HSE06 gives the (101) facet of silver zinc gallium oxide (AgZn₂GaO₄) (I4̄2m) (top layer a half-occupied layer of Ag, then O, from the bulk band edges) an ionization potential of 6.6 eV.

HSE06 gives the (100) surface of BaSrSnSe4 (Ama2) (ending in half a plane of Ba over Se, from the bulk band edges) a CBM depth below vacuum of 2.3 eV.

r²SCAN with HSE06 band edges predicts that an Al_Ge center in Pb₃GeO₅ (P2₁) (remark: further charges may be stable) has a number of singly occupied orbitals in the 0 charge state of 1 and a number of singly occupied orbitals in the -1 charge state of 0.00.

r²SCAN with HSE06 band edges predicts that a Cl_O center in Bi₂S₆O₂₁ (P1̄) (2i site at (0.23, 0.7, 0.03), under the growth conditions most favorable for the defect) has a defect formation energy with EF halfway between the VBM and CBM of 1.90 eV.